Q: What does LAK on r2SCAN geometries give for an O atom (neighbours Ga at 2.07 Å (which has 5 O), In at 2.16 Å (6 O), In at 2.16 Å (6 O), In at 2.19 Å (4 O); 2.85 Å from the defect) at an O vacancy (charge +1; the missing O was bonded to 1 In and 2 Zn; nearest metals Zn at 1.7 Å, In at 1.9 Å, Zn at 2.3 Å, In at 3.3 Å and Zn at 3.3 Å) in non-crystalline InGaZnO4 formed by cooling at 270 kelvin per picosecond (remark: a learned potential made the glass; it may ionize in a larger cell; this form is never the stable one in HSE06)?
A: The integrated s spin density within the atom's PAW sphere is 0.007 electrons and the p component of the local spin magnetization in the PAW sphere is 0.047 electrons.

Task: estimate the harmonic transition-state theory on optB88-vdW//rev-vdW-DF2 result for the reaction cyclo[CH(SiCl)CHCHCHCH]* → cyclo[CH(Si)CHCHCHCH]* + Cl* on Si-terminated C54-TiSi2(111) (remark: the same calculation in rev-vdW-DF2 missed its lab check on barriers).
Answer: log10 of the rate constant of the forward reaction in s⁻¹ at 200 °C 3.3, log10 of the rate constant of the forward reaction in s⁻¹ at 300 °C 4.6, log10 of the rate constant of the forward reaction in s⁻¹ at 400 °C 5.5 and log10(k_rev/s⁻¹) at 300 °C, per site at unit coverages 8.5

Task: estimate the RPBE result for a chlorine-for-rhodium substitution in orthorhombic Rh2Si [Pnma] (the 4c Rh site whose nearest neighbor is Si at 2.39 Å) (remark: not checked against measurements).
Answer: formation energy above that of the most favorable Cl site, at the Rh-rich extreme where the formation energy of a native defect falls to zero 2.49 eV, formation energy above that of the most favorable Cl site, at the Si-rich extreme where the formation energy of a native defect falls to zero 0.53 eV and formation energy relative to the most stable Cl site, at the midpoint of the chemical potential range 0.54 eV

Q: What does r2SCAN+rVV10 give for the etch step (*Ge)2GeCl2 + Cl2(g) → (*Ge)GeCl3 + *GeCl (Cl2 breaking the Ge-Ge back bond; once the site has reacted with 1 Cl2) on Si0.5Ge0.5(100)-(2×1), with one Cl on each dimer atom (at a site where one Ge atom starts bonded to Cl at 2.14, Cl at 2.25, Ge at 2.43, Ge at 2.53 Å, 1.22 nm² cell) (remark: includes the strain of a crowded layer; one random arrangement of the alloy)?
A: The zero-point energy contribution to the activation energy from the adsorbed state is 0.00 eV, the zero-point energy correction to the transition-state energy, relative to the separated reactants is 0.01 eV, the ZPVE correction to the adsorption energy before reaction is 0.01 eV and the zero-point vibrational energy correction to the reaction energy, separated reactants to product is 0.04 eV.

Task: estimate the r2SCAN + T-matrix and Boltzmann transport result for an arsenic-for-zinc substitution in wurtzite zinc oxide [P6_3mc] (charge +1, no free-carrier scattering, 1e20 defects/cm³, averaged over directions) (remark: this method missed its lab check on dopants that give free carriers; the defect's scattering is probably a little low).
Answer: lattice thermal conductivity κ_L at 300 K for a boundary mean free path of 20 nm 8.24 W/(m·K), lattice thermal conductivity κ_L at 300 K for a boundary mean free path of 100 nm 13.1 W/(m·K) and lattice thermal conductivity κ_L at 300 K for a boundary mean free path of 1000 nm 18.3 W/(m·K)

Task: estimate the ωB97X-D3(BJ) result for gaseous W(CH3O)Cl4.
Answer: net dipole moment 4.36 D

Q: What does binary-encounter-Bethe (BEB) theory on Hartree-Fock orbitals with an ωB97M-V threshold give for gaseous CF3CH=CF2 (name: 1,1,3,3,3-pentafluoropropene) (remark: not checked against measurements)?
A: The total electron-impact ionization cross section at 100 eV is 9.02 Å², the total electron-impact ionization cross section at 200 eV is 8.40 Å², the total electron-impact ionization cross section at 500 eV is 5.61 Å² and the total electron-impact ionization cross section at 1000 eV is 3.59 Å².

Task: estimate the LAK on r2SCAN geometries result for an O atom (bonded to 3 In; 2.98 Å from the defect) at an O vacancy (charge 0; the missing O was bonded to 1 In and 3 Zn; nearest metals Zn at 1.5 Å, Zn at 1.7 Å, Zn at 1.7 Å, Zn at 2.7 Å and In at 3.0 Å) in amorphous indium-zinc oxide (1:1 In:Zn) (remark: such values missed their lab check; a learned potential made the glass; it may ionize in a larger cell; includes a lasting rearrangement of the glass).
Answer: ¹⁷O QCC (C_Q) 3.92 MHz

Task: estimate the harmonic transition-state theory on optB88-vdW//rev-vdW-DF2 result for the reaction Ru(cymene)(chd)* + O* → Ru(cyclo[CH2CHCHCHCHCH])(cymene)* + OH* on Ru(10-11) (chd: 1,3-cyclohexadiene, cymene: p-cymene) (remark: the same calculation in rev-vdW-DF2 missed its lab check on barriers).
Answer: base-10 logarithm of the per-site forward rate constant in s⁻¹ at 200 °C and unit coverages -4.6, base-10 logarithm of the per-site forward rate constant in s⁻¹ at 300 °C and unit coverages -1.5, base-10 logarithm of the per-site forward rate constant in s⁻¹ at 400 °C and unit coverages 0.7 and log10(k_rev/s⁻¹) at 300 °C, per site at unit coverages -25.0

Q: What does r2SCAN+rVV10 give for Sn-doped tetragonal ZrO2 (P42/nmc) with 37.5% of the cation sites substituted (stress-free, one quasi-random Zr20Sn12O64 cell) (remark: this method missed its lab check; the monoclinic phase is strongly distorted)?
A: The energy above the monoclinic phase is 42.3 meV per formula unit.

Q: What does PBEsol ΔSCF on r2SCAN+rVV10 geometries give for a C atom (bonded to H and 2 C, and to Rh of the surface; one of 5 alike) of intact adsorbed aniline on bare Rh(111) (coverage 1.01 per nm²) (remark: not checked against measurements)?
A: The ΔBE(C 1s) vs. C bonded to H and 2 C in C6H5NH2(g) (heavy-neighbor distances 1.39 and 1.39 Å, adsorbate-free surface work function added) is -0.07 eV.

Task: estimate the B3LYP-D4/C-PCM result for the first intermediate in the aqueous cleavage of the Si-Ge bond of Si(GeH3)F2-GeH3 (a cluster model of SiGe) by F⁻ (3 further explicit waters, etchant at 1 mol/L, associative path; at this point: adduct).
Answer: Si–Ge(leaving group) distance 2.399 Å

Task: estimate the r2SCAN+rVV10 result for a cubic-derived (Fm-3m) HfO2 (111) film with 4 layers of metal ions and vacuum on both sides (bare, held to its symmetry) (remark: not checked against measurements; keeps its phase only while its symmetry is held).
Answer: interlayer spacing between cation layers 1 and 2 (numbered from the surface, averaged over both faces) 2.864 Å and interlayer spacing between cation layers 2 and 3 (numbered from the surface, averaged over both faces) 2.932 Å

Task: estimate the r2SCAN + Landauer transport result for the fcc Ir(111) / 15 atomic planes of N-terminated rock-salt TiN(111) / fcc Ir(111) junction (listed from the bottom up, matched at 16:13:16 surface cells, strained by up to 0.5%, each crystal's close-packed rows turned from the last one's by 14° then 14°, the two leads twinned) (remark: this method missed its lab check on sharp joins of pure metals; an idealized interface; a lower structure may exist).
Answer: specific resistance 2.71 fΩ m², 1 − T̄ (T̄ = mean electron transmission probability) 83.6 % and specific Landauer conductance (per unit area) 0.3085 ×10¹⁵ S/m²

Q: What does r2SCAN give for sulfur at the coincidence-lattice interface of rhodium (111) with the nitrogen-terminated (111) face of TiN (one solute atom per 1.00 nm², matched at 16:13 surface cells, rotated by 13.9°, TiN strained by -0.4% and -0.4%) (remark: not checked against measurements; an idealized interface, with no sites tried inside the TiN)?
A: The energy change on moving the solute from a substitutional site in bulk Rh to the most stable segregation site is -1.29 eV.

Q: What does PBEsol ΔSCF on r2SCAN+rVV10 geometries give for a surface Mo atom (bonded to 10 Mo, and to In of the adsorbate; level with the adsorbate-free surface's top heavy atom; one of 3 alike) beside intact adsorbed InMe3 on adsorbate-free Mo (110) facet (coverage 0.89 per nm²) (remark: its lab check passed, but had no case like this; partly dissociated, with a bond stretched by over 18%; at best metastable, as a reacted form is lower)?
A: The Mo 3d5/2 core-level binding energy (CLBE, Fermi-level reference, aligned to one measured peak) is 227.66 eV and the ΔE_B(Mo 3d5/2) relative to the substrate line is -0.24 eV.

Task: estimate the r2SCAN-D4//ωB97X-D3(BJ) result for the gas-phase dissociation ZrCp(NMe2) → ZrCp + NMe2 (remark: not checked against measurements; a ground state's spin is unsure).
Answer: bond strength (BDE, 0 K) 3.60 eV

Q: What does PBEsol give for the jump of one solute Si atom into a neighboring Ta vacancy in Ta [Im-3m] (2.86 Å jump with fractional vector 0.5, 0.5, 0.5) (remark: not checked against measurements)?
A: The migration barrier is 0.49 eV.

Q: What does PBEsol give for the band of the O-H stretch of OH bonded to Si (2 modes per cell) at the reacting site before the step O-H* + HfCl4 → O-HfCl3* + HCl on SiO2 (amorphous, surface OH: 4.1 nm⁻²) (1.5 nm² cell) (remark: one small patch, and a learned potential made the glass)?
A: The avg. bond length (stretching bonds) is 0.970 Å.

Q: What does B3LYP-D4/C-PCM give for the second transition state in the aqueous cleavage of the Si-O bond of Si(OH)3-OSi(OH)3 (a cluster model of SiO2) by acid hydrolysis with H3O⁺ (3 further explicit waters, etchant at 1 mol/L, associative path; at this point: Si-O breaks and H transfer)?
A: The Si–O(leaving group) distance is 2.097 Å and the magnitude of the unstable-mode frequency is 347 cm^-1.

Task: estimate the rev-vdW-DF2 result for Rh(CO) adsorbed on Si-terminated MnP-type RhSi(011) (axes b < a < c) (remark: this method missed its lab check).
Answer: E_f (vs. Rh(s), CH4(g), H2O(g), H2(g)) 1.33 eV

Q: What does harmonic transition-state theory on optB88-vdW//rev-vdW-DF2 give for SiCl3I* → SiCl3* + I* on the Si-terminated tetragonal WSi2(112) surface (remark: the same calculation in rev-vdW-DF2 missed its lab check on barriers)?
A: The log10 of the rate constant of the forward reaction in s⁻¹ at 200 °C is 9.1, the log10 of the rate constant of the forward reaction in s⁻¹ at 300 °C is 9.7, the log10 of the rate constant of the forward reaction in s⁻¹ at 400 °C is 10.1, the log10(k_rev/s⁻¹) at 300 °C, per site at unit coverages is -4.9 and the log10 of the reactive uptake coefficient per gas-surface collision at T = 300 °C is -1.9.

Task: estimate the ωB97M-V//ωB97X-D3(BJ) result for gaseous SnOBr⁺ (rearranged, cation of: bromooxotin).
Answer: spin multiplicity of the ground state 1

Q: What does HSE06 on r2SCAN geometries give for an In atom (neighbours O at 2.15, 2.16, 2.19, 2.22, 2.27 and 2.29 Å; nearest metal Ga at 2.99 Å; 7.05 Å from the defect) at an O vacancy holding one H (charge 0; as H on metal; the missing O was bonded to 1 In and 2 Ga; nearest metals Ga at 1.9 Å, Ga at 1.9 Å, Zn at 3.0 Å, Ga at 3.1 Å and Ga at 3.2 Å) in amorphous In-Ga-Zn oxide (In:Ga:Zn = 1:2:1) (remark: a learned potential made the glass; this form is never the stable one in HSE06)?
A: The integrated s spin density within the atom's PAW sphere is 0.005 electrons, the p component of the local spin magnetization in the PAW sphere is 0.003 electrons and the d-orbital spin population in the atom's PAW sphere is 0.001 electrons.

Q: What does r2SCAN-D4//ωB97X-D3(BJ) give for dissociative ionization of gas-phase MoOF3 by electron impact to give MoOF2⁺ + F + 2e⁻ (remark: not checked against measurements)?
A: The thermochemical threshold E_th(0 K) is 14.18 eV.

Q: What does HSE06//r2SCAN+rVV10 give for the removal of one surface atom as InH(g) on initially bare InP(110), after adsorbing 8.2 H per nm² (1.47 nm² cell) (remark: not checked against measurements; an upper bound)?
A: The lowest removal energy found among the sites, with any ligands supplied by the surface is 3.92 eV.

Task: estimate the r2SCAN+rVV10//rev-vdW-DF2 result for the dissociation step *CNH2 → *NH2 + *C on the (111) facet of Ni (remark: the same calculation in rev-vdW-DF2 missed its lab check).
Answer: transition-state energy relative to the adsorbed reactant 1.86 eV

Q: What does ωB97M-V//ωB97X-D3(BJ) give for the gas-phase dissociative electron attachment e⁻ + RuBr3 → RuBr2⁻ + Br (remark: not checked against measurements)?
A: The thermochemical threshold E_th(0 K) is -1.13 eV.

Q: What does ωB97M-V//ωB97X-D3(BJ) give for the gas-phase dissociative electron attachment e⁻ + RuCp(allyl)(CO) → Ru(allyl)(CO)⁻ + Cp (remark: not checked against measurements; a ground state's spin is unsure)?
A: The thermochemical threshold E_th(0 K) is 3.46 eV.

Task: estimate the HSE06 result for a defect pair of a vacancy on the oxygen sublattice and a magnesium-for-gallium substitution in beta-gallium(III) oxide (charge 0, spin 1/2, on the O site with 3 Ga at a mean 1.91 Å and the Ga site with 6 O at a mean 2.00 Å, about C1 symmetry, nucleus: Ga with 3 O at 1.84 to 1.87 Å, with the most spin) (remark: this charge is never the stable one; the isotropic part lacks core polarization).
Answer: isotropic hf interaction constant a of ⁶⁹Ga 2413 MHz and ⁶⁹Ga anisotropic hyperfine parameter b (A∥ = a + 2b) 79.6 MHz

Q: What does ωB97M-V//ωB97X-D3(BJ) give for gaseous IrCp2 (name: bis(cyclopentadienyl)iridium)?
A: The energy change on structural relaxation of the cation after vertical ionization is -0.63 eV.

Q: What does PBE0-D3(BJ) on r2SCAN+rVV10 geometries give for the reaction Hf-O + H2O → Hf-OH + H-O of one molecule with one Hf-O bond in amorphous-phase HfSiO4 (mean over 3 typical bonds) (remark: the same calculation in r2SCAN+rVV10 missed its lab check on reaction energies; a learned potential made the glass; the search is unsure in glasses with a metal; many such bonds gave no path; at some sites the attacked bond doesn't fully break)?
A: The reaction energy ΔE referenced to the isolated molecule and the bare glass, negative if favorable is -0.06 eV.